DFT-r2SCAN predicts that Y3Au2Al7 (R-3m, rhombohedral) has a bulk elastic modulus of 99 GPa.
DFT-r2SCAN predicts that Ca2PdZn4Ge3 (P-4m2, tetragonal) has an E_f of -0.46 eV per atom.
DFT-r2SCAN predicts that TbRhIn (P-62m, hexagonal) has a Tb 5d PDOS at EF (states/eV/Tb atom) of 0.64, a Rh 4d PDOS at EF (states/eV/Rh atom) of 0.43, an In 5s PDOS at EF (states/eV/In atom) of 0.038 and an In 5p PDOS at EF (states/eV/In atom) of 0.55.
r2SCAN+U+rVV10 gives KNaWCl6 (P-31c, trigonal) a magnetic moment on the tungsten atom of 1.28 μ_B.
DFT-r2SCAN gives CoInNbS3 (P21/m) a Co 3d PDOS at EF (states/eV/Co atom) of 0.23, an In 5s PDOS at EF (states/eV/In atom) of 0.015, an In 5p PDOS at EF (states/eV/In atom) of 0.018, a Nb 4d PDOS at EF (states/eV/Nb atom) of 0.26 and a S 3p PDOS at EF (states/eV/S atom) of 0.040.
r2SCAN+rVV10 gives K4CeAc3S8 (R-3m, rhombohedral) a net magnetic moment μ of 0.06 Bohr magnetons per atom.
r2SCAN+rVV10 predicts that BaTb2Te4 (Pnma, orthorhombic) has an E(VB) − E(VB−1) of 0.11 eV.
r2SCAN+U predicts that Sr3CaMn2Ti2O12 (Cmm2) has a valence band edge splitting ΔEv between spin channels of 0.07 eV and an onset of opposite-spin states above the bottom of the conduction band of 0.02 eV.
DFT-r2SCAN gives DyNiAl (P-62m) a mean imaginary dielectric constant ε₂ due to interband transitions at wavelengths of 800 to 2500 nm of 35.
DFT-r2SCAN gives RuZnSi4 (I4/mcm, tetragonal) a wavelength of the reflectance dip of 460 nm and a reflectance at the dip minimum of 51 %.
DFT-r2SCAN gives Ni9Zn2Al (P4/mmm, tetragonal) a shear modulus of 84.5 GPa, a Young's modulus of 222 GPa, a transverse contraction ratio of 0.31, a ρ of 8.63 g cm⁻³, a bulk modulus B of 196 GPa and a universal anisotropy factor AU of 1.8.
r2SCAN+U+rVV10 gives K2WBr4F2 (C2/m) an average spin moment per W atom including induced moments of 2 μ_B.
DFT-r2SCAN predicts that YIn2Sn (P4/mmm, tetragonal) has a shear modulus of 21.9 GPa, a Young's modulus of 58.8 GPa, a transverse contraction ratio of 0.34, a ρ of 7.24 g cm⁻³, a bulk modulus B of 61.7 GPa and a universal anisotropy factor AU of 0.08.
r2SCAN+rVV10 predicts that MgSn2Te3 (Fddd) has a ΔE_hull of 38 meV/atom, a cohesive energy of the solid of 3.20 eV per atom, a ρ of 5.94 g cm⁻³ and a formation enthalpy with spin-orbit coupling of -0.482 eV per atom.
DFT-r2SCAN predicts that Er2Ni2In (Cmmm, orthorhombic) has a plasma frequency of 4.56 eV, a Fermi-surface rms average of vF of 5.64 ×10⁵ m/s, a λ × ρ0 of 14.0 ×10⁻¹⁶ Ω m², a minimum plasma frequency of 2.86 eV, a largest intraband plasma frequency of 5.39 eV and a product of bulk resistivity and mean free path (ρ0λ) along the optimal axis of 9.98 ×10⁻¹⁶ Ω m².
r2SCAN+rVV10 gives KZrSe2F (P2_1/m, monoclinic) a volume per atom of 24.8 A^3/atom.